Task: estimate the DFT-r2SCAN result for NbC (P6_3/mmc, No. 194).
Answer: calculated density 7.754 g/cm3, average nearest-neighbor distance 2.229 Å, unit cell dimension a 3.151 Å, unit-cell edge length c 15.67 Å and d_min(Nb–any atom) 2.219 Å
In the lab, NbC (face-centred cubic, Fm-3m) shows a density of 7.82 g/cm³.

Q: What does DFT-r2SCAN give for HfZr7C4O (R3m, No. 160)?
A: The calculated density is 7.193 g/cm3, the average nearest-neighbor distance is 2.287 Å, the unit cell dimension a is 6.624 Å, the unit-cell edge length c is 16.06 Å and the average of the 6 shortest interatomic distances from the O site is 2.355 Å.

Q: What does DFT-PBEsol give for rock-salt HgSe?
A: The calculated density is 10.19 g/cm3, the average nearest-neighbor distance is 2.835 Å, the unit cell dimension a is 5.670 Å and the average of the 6 shortest interatomic distances from the Se site is 2.835 Å.
Experiment gives HgSe (F-43m) a density of 8.25 g/cm³ (300 K).

Q: What does DFT-r2SCAN give for GeSb2Se4 (I-4m2, No. 119)?
A: The calculated density is 5.752 g/cm3, the average nearest-neighbor distance is 2.817 Å, the unit cell dimension a is 5.694 Å, the unit-cell edge length c is 11.26 Å and the d_avg (Se site to first-shell neighbours) is 2.839 Å.

Q: What does DFT-r2SCAN give for ZrPt6Ag (Cmmm, No. 65) (ordered Cmmm structure)?
A: The calculated density is 17.75 g/cm3, the average nearest-neighbor distance is 2.804 Å, the unit cell dimension a is 5.666 Å, the unit-cell parameter b is 16.96 Å and the unit-cell edge length c is 7.997 Å.

Task: estimate the DFT-r2SCAN result for Sr4Pd2Au (R-3m, No. 166) (R-3m-type order, 50% pairs of dissimilar atoms).
Answer: calculated density 5.956 g/cm3, average nearest-neighbor distance 3.204 Å, unit cell dimension a 5.295 Å and unit-cell edge length c 52.38 Å

Q: What does DFT-r2SCAN give for SnCd3SSe3 (I4mm)?
A: The calculated density is 6.438 g/cm3, the average nearest-neighbor distance is 2.787 Å, the unit cell dimension a is 5.746 Å, the unit-cell edge length c is 11.32 Å and the average of the 6 shortest interatomic distances from the Cd site is 2.852 Å.

Task: estimate the DFT-PBEsol result for CoNi5 (Cmmm, No. 65).
Answer: calculated density 9.397 g/cm3, average nearest-neighbor distance 2.438 Å, unit cell dimension a 3.458 Å, unit-cell parameter b 10.40 Å, unit-cell edge length c 3.464 Å and average of the 12 shortest interatomic distances from the Co site 2.443 Å

Task: estimate the HSE06+D3 result for C12H12Te4 (C2/m, No. 12) (at p = 4.5 GPa).
Answer: calculated density 3.575 g/cm3, average nearest-neighbor distance 1.268 Å and d_avg (Te site to first-shell neighbours) 2.043 Å

Task: estimate the DFT-PBEsol result for Fe4S5 (Cmcm).
Answer: calculated density 5.468 g/cm3, average nearest-neighbor distance 2.231 Å, unit cell dimension a 3.011 Å, unit-cell parameter b 10.97 Å, unit-cell edge length c 14.11 Å and d_avg (S site to first-shell neighbours) 2.280 Å

Q: What does DFT-PBEsol give for Pb2SnBeTe4 (C2/m)?
A: The calculated density is 7.591 g/cm3, the average nearest-neighbor distance is 2.889 Å, the unit cell dimension a is 14.61 Å, the unit-cell parameter b is 4.276 Å, the unit-cell edge length c is 7.505 Å and the angle β between the conventional lattice vectors a and c is 100.9 degrees.

Task: estimate the DFT-r2SCAN result for HfIrSb (P-42m, No. 111).
Answer: calculated density 12.76 g/cm3, average nearest-neighbor distance 2.735 Å, unit cell dimension a 6.413 Å and unit-cell edge length c 6.234 Å